crystal & space group & system & theory & remark & isotropic ¹¹B hyperfine coupling constant [MHz] & A_dip(¹¹B) (A∥ = A_iso + 2A_dip) [MHz] \\
\hline
h-BN & P63/mmc & B-on-N antisite defect paired with C replacing N, at the measured lattice, charge 0, spin 1/2, about C1 symmetry, nucleus: B with 2 N at 1.44 to 1.48 Å and 1 B at 1.76 Å, 1.76 Å from the atom with the most spin & r2SCAN on HSE06 geometries & in a test radical the isotropic part was over 25% off the all-electron value & 35.2 & 9.48 \\
rock-salt MgO & - & B replacing Mg paired with B replacing Mg, charge +1, spin 1/2, about C2 symmetry, nucleus: B with 3 O at 1.43 to 1.49 Å, 1 B at 1.82 Å and 3 Mg at 2.43 to 2.44 Å, part of the defect and with the most spin, mean of 2 alike & HSE06 & this charge is never the stable one; in a test radical the isotropic part was over 25% off the all-electron value & 179 & 28.4 \\